Simulation summary

According to r2SCAN+rVV10, Zr-doped o-HfO2 (Pca2₁) at 25% of the cation sites, with the dopants layered in successive adjacent cation planes perpendicular to b (variable-cell relaxation to zero stress, Hf24Zr8O64 supercell) has an ECN of Zr of 6.8, a mean Zr bond length of 2.145 Å, an ECN of Hf of 6.8, a mean Hf bond length of 2.132 Å, an ECN of O of 3.4 and a mean O bond length of 2.134 Å. According to PBE0-D3(BJ)//ωB97X-D3(BJ), the gas-phase dissociative ionization e⁻ + APTES → CH3CH2OSi(OCH2CH3)CH2CH2CH2NH2 + OEt⁺ (rearranged) + 2 e⁻ (parent molecule: (3-aminopropyl)triethoxysilane) (remark: not checked against measurements) has a thermochemical threshold E_th(0 K) of 11.21 eV.